DFT results

According to HSE06, SbBr<sub>4</sub>Cl [P-1] has a theoretical band gap of 1.76 eV.

At the r2SCAN level, MnNi2Pd [P4/mmm] shows a ρ<sub>calc</sub> of 9.28 g/cm3, a cohesive energy of 4.37 eV/atom and a DOS(E<sub>F</sub>) of 0.479 per eV per atom.

According to r2SCAN, Os2WGe [Fm-3m] has a ρ<sub>calc</sub> of 17.95 g/cm3, a decomposition energy ΔE<sub>d</sub> (compound minus competing phases) of 507 meV per atom, a cohesive energy of 6.56 eV/atom and a DOS(E<sub>F</sub>) of 0.80 per eV per atom.

At the r2SCAN level, MgNbRh<sub>2</sub> [Fm-3m] shows a volume per atom of 15.3 Å³/atom.